Task: estimate the PBE0 result for zinc-blende ZnSe.
Answer: calculated band gap 2.67 eV
Experimentally, ZnSe (F-43m) has a band gap of 2.58 eV (298 K).

Task: estimate the PBE+D3(BJ) result for TiSnS₂Se₂ (C2/m) (+3% uniaxial strain along [010], other dimensions held).
Answer: calculated band gap 0.00 eV

Task: estimate the HSE06@PBE result for indium(II) sulfide (I4/mcm).
Answer: calculated band gap 0.78 eV
Experimentally, InS (orthorhombic, Pnnm) has a band gap of 1.9 eV.

Q: What does PBE give for PbSnTi₂O₆ (P4/mmm)?
A: The calculated band gap is 1.20 eV.